{"compound": "Pb2SeTe", "space_group": "P-4m2", "method": "DFT (PBEsol)", "remark": "without LO-TO splitting", "highest optical phonon frequency at Γ [1/cm]": 122}
{"compound": "Cd4SeTe3", "space_group": "Pm", "method": "DFT (PBE)", "computed bandgap energy [eV]": 0.6}